First-principles data

We ran TPSS on VFe2Hf (space group #225) and found that its magnetization M is 0.26 μB per atom.
When Fe4CoPt2Ni (space group #8) (under biaxial strain of -2.25% in the (001) plane) is calculated with r²SCAN, the magnetization M is 1.84 μB per atom.
We ran PBEsol on YGdO3 (space group #156) (+1% axial strain in the [1-100] direction) and found that its magnetization M is 1.40 μB per atom.
We ran PBE on MnCoSn2O6 (space group #146) (remark: not the ground state) and found that its magnetization M is 0.80 μB per atom.